First-principles data

Al8O7Cl8 (P-1) by r2SCAN+rVV10 -> depth of the hole polaron level 1.80 eV, STH binding energy 0.86 eV
monoclinic K5LiIn2NHS5 (#9) by r2SCAN+rVV10 -> depth of the hole polaron level 1.57 eV, STH binding energy 0.75 eV
monoclinic Li2B6O9F2 (#9) by r²SCAN -> depth of the hole polaron level 3.22 eV, STH binding energy 1.26 eV
K4P2O6·4H2O (Cc) by r²SCAN -> depth of the hole polaron level 2.78 eV, STH binding energy 1.23 eV
tetragonal dimagnesium titanate by r²SCAN -> depth of the hole polaron level 2.24 eV, STH binding energy 0.76 eV
rutile SnO2 (P42/mnm) by r²SCAN -> depth of the hole polaron level 1.11 eV, STH binding energy 0.19 eV
triclinic Mg3Zn16AlO(OH)20F19 (#1) by r²SCAN -> depth of the hole polaron level 2.74 eV, STH binding energy 1.25 eV
triclinic zinc molybdenum oxide (#2) by r²SCAN -> depth of the hole polaron level 0.93 eV, STH binding energy 0.39 eV